First-principles data

otherwise H-terminated Si(001)-2×1, band of the Ge-H stretch of GeH2 bonded to two Si (the higher in wavenumber of 2 such; one mode per cell) at the reacting site before the step Cl* + H* → HCl(g) (with one atom from each of two neighbouring top atoms that aren't dimerised (SiH-Cl and GeH-H); each site atom also has an outer H), 2.4 nm² surface cell by r2SCAN+rVV10 -> d_avg of the bonds involved in the stretching mode 1.527 angstrom, Cartesian harmonic force constant k coupling the two atoms along their bond 15.9 eV/Å²
hydroxylated MgO(111), with 13.1 bridging OH per nm², band of the antisymmetric Si-C stretch of CH3 bonded to Si (mixed with the rock of CH3 bonded to Si; one mode per cell) at the reacting site after the step O-H* + SiMe3(NMe2) → O-SiMe3* + HNMe2, 0.9 nm² surface cell by r2SCAN+rVV10 (remark: the product may have lower forms) -> d_avg of the bonds involved in the stretching mode 1.890 angstrom, Cartesian harmonic force constant k coupling the two atoms along their bond 13.3 eV/Å², share of the assigned vibration in the band 60 %
Ge(100)-(2×1), with one H on each dimer atom, band of the Hf-N stretch of N bonded to two C and Hf (mixed with the rock of CH3 bonded to N; the lower in wavenumber of 2 such; one mode per cell) at the reacting site after the step Ge-H* + Hf(NEtMe)4 → Ge-Hf(NEtMe)3* + HNEtMe, 1.3 nm² cell by rev-vdW-DF2 (remark: the product may have lower forms) -> d_avg of the bonds involved in the stretching mode 2.015 angstrom
hydroxylated alpha-Al2O3 (0001) carrying 15.3 × 10¹⁴ bridging OH/cm², band of the Hf-O stretch of O bonded to two Al and Hf (mixed with the skeletal bend at Al bonded to six O; Al-O stretch of O bonded to two Al and Hf; one mode per cell) at the reacting site before the step O-HfCl3* + H2O → O-HfCl2(OH)* + HCl (earlier: HfCl4 binds at O-H and loses Cl as HCl), 1.4 nm² surface cell by rev-vdW-DF2 -> d_avg of the bonds involved in the stretching mode 1.990 angstrom